Calculated properties

With mTASK, we obtain for trigonal BaNa$_{2}$S$_{2}$ (space group P$\bar{3}$m1) an electron effective mass of 0.75 m_e.

Calculations on tetragonal LiCsS (space group P4/nmm) with r²SCAN (remark: doubtful) yield an electron effective mass of 0.66 m_e.

Calculations on BaSrScAsO6 (space group F-43m) with r²SCAN yield an electron effective mass of 0.56 m_e.

With r²SCAN+D3(BJ)-ATM, we obtain for hexagonal sodium hexafluorozirconate (space group P$\bar{6}$2m) an electron effective mass of 1.91 m_e.

Calculations on tetragonal barium sulfate (space group I4$_{1}$/amd) with EV93 yield an electron effective mass of 0.57 m_e.

Calculations on MgCd4SSe4 (space group Imm2) with r²SCAN+D4 yield an electron effective mass of 0.13 m_e.

With r²SCAN, we obtain for LiBaScAs2 (space group I-4m2) an electron effective mass of 0.44 m_e.

Calculations on tetragonal Ca$_{4}$GeS$_{5}$ (space group I4) with MS1 (remark: doubtful: the cell isn't fully relaxed) yield an electron effective mass of 0.47 m_e.

Calculations on rhombohedral AlGa$_{2}$Y$_{2}$N$_{5}$ (space group R$\bar{3}$m) with r²SCAN+rVV10 yield an electron effective mass of 0.37 m_e.

With vdW-DF3-opt1, we obtain for orthorhombic Au$_{3}$PSe$_{4}$ (space group Pmn2$_{1}$) (remark: doubtful: the gap is so narrow that the bands may be inverted) an electron effective mass of 0.39 m_e.

Calculations on tetragonal Zn$_{3}$Se$_{2}$Te (space group I$\bar{4}$m2) with vdW-DF-C09 yield an electron effective mass of 0.08 m_e.

With GGA-PBEsol, we obtain for ScAg2InO4 (space group P-3m1) an electron effective mass of 0.38 m_e.

Calculations on monoclinic Al$_{3}$GaAs$_{3}$Sb (space group Cm) with PBEsol+D3 yield an electron effective mass of 0.27 m_e.

Calculations on cubic FeLaCa$_{2}$O$_{6}$ (space group Fm$\bar{3}$m) with GGA-PBEsol (remark: not the ground state) yield an electron effective mass of 0.90 m_e.

With GGA-PBEsol, we obtain for trigonal ScKSSe (space group P3m1) (remark: doubtful) an electron effective mass of 1.04 m_e.

Calculations on hexagonal NaIF$_{2}$ (space group P6$_{3}$/mmc) with r²SCAN yield an electron effective mass of 0.71 m_e.

With r²SCAN, we obtain for rhombohedral AgYSSe (space group R$\bar{3}$m) an electron effective mass of 0.34 m_e.

Calculations on ScIn2AlN4 (space group Cmmm) with LDA yield an electron effective mass of 0.24 m_e.

Calculations on trigonal Al$_{2}$Mg$_{2}$Se$_{3}$Te$_{2}$ (space group P$\bar{3}$m1) with PBEsol+D3 yield an electron effective mass of 0.32 m_e.

With GGA-PBEsol, we obtain for Ba2La2O5 (space group C2/m) an electron effective mass of 0.82 m_e.

With GGA-PBEsol, we obtain for Sr3CdC4N8 (space group R-3m) an electron effective mass of 0.58 m_e.

Calculations on SnGeBi2Te5 (space group R3m) with rev-vdW-DF2 (remark: doubtful: the gap is so narrow that the bands may be inverted) yield an electron effective mass of 0.19 m_e.

Calculations on NaAlSe2 (space group R-3m) with GGA-PBEsol yield an electron effective mass of 0.35 m_e.

With r²SCAN, we obtain for monoclinic PbLiBr$_{3}$ (space group P2$_{1}$/m) an electron effective mass of 0.60 m_e.

With r²SCAN+rVV10, we obtain for tetragonal MgGe$_{3}$O$_{4}$ (space group I4mm) an electron effective mass of 0.50 m_e.

With GGA-PBEsol, we obtain for tetragonal CdNaAgSiS$_{4}$ (space group I$\bar{4}$) an electron effective mass of 0.24 m_e.

Calculations on BaZrAs2O8 (space group P-3m1) with GGA-PBEsol yield an electron effective mass of 0.61 m_e.

Calculations on BaMgO2 (space group P4/nmm) with GGA-PBEsol yield an electron effective mass of 0.51 m_e.

With LDA, we obtain for InAl4P4Sb (space group R3m) (remark: doubtful: the gap is so narrow that the bands may be inverted) an electron effective mass of 0.34 m_e.

Calculations on tetragonal Mg$_{4}$Rb$_{2}$KCsAs$_{4}$ (space group I4mm) with r²SCAN yield an electron effective mass of 0.17 m_e.

With LDA, we obtain for trigonal Al$_{2}$SrC$_{2}$ (space group P$\bar{3}$m1) an electron effective mass of 0.35 m_e.

Calculations on hexagonal InScSe$_{2}$ (space group P6$_{3}$/mmc) with HSE yield an electron effective mass of 0.37 m_e.